First-principles data

Within HSE06//r²SCAN+rVV10, the reaction F(g) → F(surface) on originally adsorbate-free diamond(100) with rows of non-buckled dimers in 2×1 order, with 7.9 F nm⁻² added by adsorption (1.01 nm² surface cell) (remark: r2SCAN+rVV10 missed its lab check on metals; r2SCAN+rVV10's magnetism here may be an artefact) is found to have a mean energy change of the reaction on going from zero to this coverage of -4.69 eV.
the gas-phase complex formed by MoOF4 and Si(OH)(CH3)(OSiH3)2 before they react to give MoO(OSi(CH3)(OSiH3)2)F3 with loss of HF (singlet; second reactant: a molecular model of a silanol beside a methyl; surface modeled: a low-k organosilicate) was studied in PBE0-D3(BJ)//ωB97X-D3(BJ) (remark: not checked against measurements), where its enthalpy relative to the separated reactants at 298 K equals -71.2 kJ mol⁻¹.
Within DFT-r2SCAN, cation-anion co-doped m-ZrO2 (P21/c), Ta on 12.5% of cation sites, N on 6.25% of anion sites (zero external stress, random alloy modelled by one Zr28Ta4O60N4 SQS) (remark: not checked against measurements) is found to have an energy relative to the polar orthorhombic Pca2_1 phase of -62.3 meV per formula unit.
CC(O)O adsorbed on Ru(10-15) was studied in r²SCAN+rVV10//rev-vdW-DF2 (remark: the same calculation in rev-vdW-DF2 missed its lab check), where its energy of formation from CH4(g), H2O(g) and H2(g) equals 1.94 eV.
Within HISS, amorphous indium gallium zinc oxide (In:Ga:Zn = 2:3:1 in atomic ratio) with interstitial oxygen (where the defect of charge 0 is a peroxide species, first O coordinated to In at 2.13 and 2.19 Å, second to Ga at 2.00 Å and Zn at 2.01 Å) (remark: a learned potential made the glass; not checked against measurements, and a related check on crystals missed; a single hole may be bound too weakly; one site in one model) is found to have a transition level ε(0/-1) measured down from the CBM of 0.23 eV, a transition level ε(-1/-2) measured down from the CBM of 2.17 eV, a transition level ε(0/-1) measured from the VBM of 3.39 eV and a transition level ε(-1/-2) measured from the VBM of 1.45 eV.
Within DFT-r2SCAN, an O atom (bonded to 1 In and 3 Zn; 3.08 Å from the defect) at an O vacancy (charge +2; the missing O was bonded to 2 In and 2 Zn; nearest metals In at 2.4 Å, Zn at 2.5 Å, Zn at 2.5 Å, In at 2.7 Å and Zn at 3.0 Å) in amorphous oxide with a metal composition of In:Ga:Zn = 5:1:3 (remark: such values missed their lab check; a learned potential made the glass) is found to have a ¹⁷O quadrupolar coupling constant C_Q of 2.02 MHz and an asymmetry ηQ of the quadrupole coupling tensor of 0.37.
Within scalar-relativistic CCSD(T), a single gas-phase pair of neutral Sc and Zn atoms (lowest-energy state found, zero impact parameter, as a function of c.m. collision energy) (remark: not checked against measurements) is found to have a minimum interatomic separation R_min in a collision at 1000 eV of 0.519 Å and a minimum interatomic separation R_min in a collision at 3000 eV of 0.3538 Å.
Dissolved Ni in MoSi2 (space group I4/mmm) (rich limits set by the pure elements or spontaneous vacancies, ignoring other compounds) was studied in PBEsol on r²SCAN geometries (remark: the same calculation in r2SCAN missed its lab check; may not be converged with the cell's size; this route is in doubt), where its equilibrium Ea for Mo-vacancy-assisted diffusion from the ground-state site, Mo-rich equals 11.05 eV, its activation energy for Si-vacancy-mediated diffusion at equilibrium under Mo-rich conditions, referenced to the most stable site equals 2.53 eV, its activation energy for Mo-vacancy-mediated diffusion at equilibrium under Si-rich conditions, referenced to the most stable site equals 7.87 eV and its equilibrium Ea for Si-vacancy-assisted diffusion from the ground-state site, Si-rich equals 4.77 eV.
the monoclinic P21/c phase of HfO2 with 50% of its cations replaced by Zr plane by plane in adjacent cation planes normal to a of the polar phase (Hf16Zr16O64 periodic cell, no epitaxial constraint, relaxed lattice) was studied in DFT-PBEsol (remark: not checked against measurements), where its one third of the trace of the optical dielectric tensor equals 5.13.
Within r²SCAN ΔSCF on r²SCAN+rVV10 geometries, a C atom (bonded to O and W, and to 3 Mo of the surface; C-O 1.26 Å, C-W 2.23 Å, C-surface Mo 2.08 to 2.60 Å) of intact adsorbed W(CO)6 on bare Mo(110) (coverage 0.89 per nm²) (remark: its lab check passed, but had no case like this; partly dissociated, with a bond stretched by over 18%) is found to have a C 1s BE (vs. EF, one-point calibration to experiment) of 284.90 eV.
Within r²SCAN+rVV10, polar orthorhombic Hf0.5Zr0.5O2 (space group 29) with cation-site Sm at 6.25% and compensating O vacancies on 1.56% of the O sublattice (fully relaxed, one Hf15Zr15Sm2O63 SQS, uniform shift-across (SA) switching path through Pbcm, O passing through the cation planes) (remark: this method missed its lab check; real films switch at far lower fields) is found to have a homogeneous-switching coercive field from the path's steepest slope, forward of 16.9 MV/cm and an intrinsic coercive field for backward switching, from the steepest slope of the energy path of 16.0 MV/cm.
A surface Ir atom (bonded to 9 Ir, and to F of the adsorbate; 1.2 Å below the adsorbate-free surface's top heavy atom) beside reacted CF (split into CO (with O from the slab, on Ir) and F (on Ir)) on Ir(111) surface with a 1/4 ML (2×2) oxygen overlayer in fcc hollow sites (θ = 0.98 nm⁻²) was studied in r²SCAN+rVV10 (remark: other products may be lower), where its smallest bonded Ir–Ir distance equals 2.67 Å, its maximum bond distance r_max(Ir–Ir) equals 2.75 Å and its Ir(surface)-F(adsorbate) bond distance equals 1.96 Å.
the aqueous oxidation of the Si-H bond of Si(OSiH3)(SiH3)(OH)-H (a cluster model of silicon with oxygen) by HO2⁻ (3 extra explicit H2O, [etchant] = 1 M, multistep oxidation pathway) was studied in ωB97M-V/SMD//B3LYP-D4 (remark: this method missed its lab check), where its electronic energy of the pre-reaction complex with respect to the separated reactants equals -72.0 kJ mol⁻¹, its ΔE‡_el (separated reactants → TS1, Si-O bond formation) equals -52.8 kJ mol⁻¹, its ΔE_elec of the intermediate (adduct) vs. separated reactants equals -74.4 kJ mol⁻¹ and its product complex (PC) electronic energy relative to infinitely separated reactants equals -532.2 kJ mol⁻¹.
the gas-phase reaction SiI4 + H2S → SiI3(SH) + HI was studied in ωB97M-V//PBE0-D3(BJ) (remark: not checked against measurements), where its ΔH_298K for the reaction equals 16.4 kJ mol⁻¹, its Gibbs free energy of reaction at 298 K and 1 bar equals 11 kJ mol⁻¹, its Gibbs free energy of reaction at 500 K and 1 bar equals 6 kJ mol⁻¹ and its Gibbs free energy of reaction at 700 K and 1 bar equals 1 kJ mol⁻¹.
Ti(CH3CH(CH3)O)2(NH2) adsorbed on N/Ti-terminated TiN(100) was studied in RPBE//rev-vdW-DF2 (remark: the same calculation in rev-vdW-DF2 missed its lab check), where its formation energy relative to Ti(s), CH4(g), H2O(g), NH3(g) and H2(g) equals 2.60 eV.
Within B2GP-PLYP-D3(BJ)//ωB97X-D3(BJ), the gas-phase dissociation V(O)H2 → VH2 + O (remark: not checked against measurements) is found to have a bond cleavage energy at 0 K of 6.62 eV.